{"formula": "Zr3C2N", "sg": "P-3m1", "xc": "r2SCAN+SOC", "average DOS within approximately ±0.2 eV of the Fermi level [states/eV per atom]": 0.167}
{"formula": "infinite-layer SrCuO2", "sg": "P4/mmm, tetragonal", "case": "strained +4.5% in shear between [110] and [001]", "xc": "vdW-DF-cx", "average DOS within approximately ±0.2 eV of the Fermi level [states/eV per atom]": 0.185, "Fermi-surface average of v_F [10⁵ m/s]": 6.577, "strain energy [meV per atom]": 4.981, "shearing stress [GPa]": 2.696}
{"formula": "InGa3P2Sb2", "sg": "Pm, monoclinic", "xc": "r2SCAN+SOC", "average DOS within approximately ±0.2 eV of the Fermi level [states/eV per atom]": 0.022}
{"formula": "TaN2F4", "sg": "P-1", "case": "+3% uniaxial strain along [001], other dimensions held", "xc": "DFT-LDA", "average DOS within approximately ±0.2 eV of the Fermi level [states/eV per atom]": 0.654}
{"formula": "β-tin", "sg": "I41/amd, tetragonal", "xc": "r2SCAN-L", "average DOS within approximately ±0.2 eV of the Fermi level [states/eV per atom]": 0.471, "Fermi-surface average of v_F [10⁵ m/s]": 12.46}
{"formula": "TaRh2B4", "sg": "Immm, orthorhombic", "case": "+1.5% axial strain in the [001] direction", "xc": "HSE", "average DOS within approximately ±0.2 eV of the Fermi level [states/eV per atom]": 0.175, "strain energy [meV per atom]": 3.096, "uniaxial stress (tension positive) [GPa]": 7.094}
{"formula": "YHf2N3", "sg": "P-3m1", "xc": "SCAN+rVV10", "average DOS within approximately ±0.2 eV of the Fermi level [states/eV per atom]": 0.234}
{"formula": "FeGeN2", "sg": "P63/mmc, hexagonal", "xc": "HSE", "average DOS within approximately ±0.2 eV of the Fermi level [states/eV per atom]": 0.179, "spin polarisation of the electronic states near the Fermi level [%]": -4.95, "maximum site-projected spin moment [Bohr magnetons]": 2.037}
{"formula": "TaAu", "sg": "P4/mmm, tetragonal", "xc": "MS0", "average DOS within approximately ±0.2 eV of the Fermi level [states/eV per atom]": 0.618, "Fermi-surface average of v_F [10⁵ m/s]": 6.695}
{"formula": "IrNiSn4", "sg": "P4/mmm", "xc": "GGA-PBEsol", "average DOS within approximately ±0.2 eV of the Fermi level [states/eV per atom]": 0.334, "Voigt–Reuss–Hill shear modulus [GPa]": 43.96, "E_Hill [GPa]": 116.6, "C11 [GPa]": 165.5, "C12 [GPa]": 89.00, "C13 [GPa]": 79.41}
{"formula": "black P", "sg": "Cmce", "case": "-1.5% uniaxial strain along [100]", "xc": "DFT-LDA", "average DOS within approximately ±0.2 eV of the Fermi level [states/eV per atom]": 0.055, "strain energy [meV per atom]": 1.856, "uniaxial stress (tension positive) [GPa]": -2.267}
{"formula": "MoCo", "sg": "P4/mmm, tetragonal", "case": "ε_biax = -1% in the (001) plane", "xc": "GGA-PBEsol", "average DOS within approximately ±0.2 eV of the Fermi level [states/eV per atom]": 0.609, "Fermi-surface average of v_F [10⁵ m/s]": 5.630, "strain energy [meV per atom]": 4.131, "average in-plane normal stress (+ tensile, − compressive) [GPa]": -5.116}
{"formula": "BaLaSc2O6", "sg": "Fm-3m, cubic", "xc": "GGA-PBEsol", "average DOS within approximately ±0.2 eV of the Fermi level [states/eV per atom]": 0.766, "Voigt–Reuss–Hill shear modulus [GPa]": 71.60, "E_Hill [GPa]": 184.9, "C11 [GPa]": 283.5, "C12 [GPa]": 79.58, "C44 [GPa]": 56.34}
{"formula": "D022 tantalum trialuminide", "sg": "I4/mmm, tetragonal", "case": "strained +1.5% in shear between [100] and [001]", "xc": "rSCAN", "average DOS within approximately ±0.2 eV of the Fermi level [states/eV per atom]": 0.149, "strain energy [meV per atom]": 1.241, "shearing stress [GPa]": 1.699}
{"formula": "InAlB2Sb4", "sg": "Pmm2, orthorhombic", "xc": "PBEsol+D3", "average DOS within approximately ±0.2 eV of the Fermi level [states/eV per atom]": 0.070}
{"formula": "ZrNiCuAl", "sg": "F-43m", "case": "+1.5% biaxial strain in the (001) plane", "xc": "rev-vdW-DF2", "average DOS within approximately ±0.2 eV of the Fermi level [states/eV per atom]": 0.459, "Fermi-surface average of v_F [10⁵ m/s]": 3.669, "strain energy [meV per atom]": 2.995, "average in-plane normal stress (+ tensile, − compressive) [GPa]": 2.389}